DFT results

trigonal CdZnS2 (P3m1) was studied in GGA-PBEsol (remark: without LO-TO splitting), where its highest-frequency Γ mode without LO–TO splitting equals 324 cm^-1.
CSi7 (Amm2) was studied in GGA-PBEsol, where its atomic volume equals 17 Å³ per atom.